First-principles data

With r2SCAN+SOC, we obtain for orthorhombic CoTi₆N₄ (cobalt titanium nitride) in Cmcm an orbital magnetic moment of cobalt with spins along the a axis of 0.024 Bohr magnetons and an orbital magnetic moment of cobalt with spins along c of 0.026 Bohr magnetons.
Calculations on tetragonal Ta-Fe-Ni compound TaFe₂Ni₉ in P4/mmm with r2SCAN+SOC yield an anisotropy constant K of -0.80 MJ/m³ and a magnetic anisotropy energy (MAE) of -0.11 meV per magnetic atom.